Calculated properties

formula & symmetry & case & functional & hole effective mass (harmonic mean over directions) [m0] \\
\hline
monoclinic Al$_3$B$_5$N$_5$P$_3$ & Cm, monoclinic & atomically thin sheet, 2 ML & HSEsol & 0.307 \\